[r2SCAN meta-GGA] Si at the Σ5 (310)[001] symmetric tilt boundary in body-centred cubic Mo, substitutional at Mo site, 1.27 solute atoms/nm²: closest Si-Mo approach = 2.52 Å, net Bader charge of the Si solute atom = -0.57 e, increase in normal expansion over the pure, solute-free grain boundary = -0.04 Å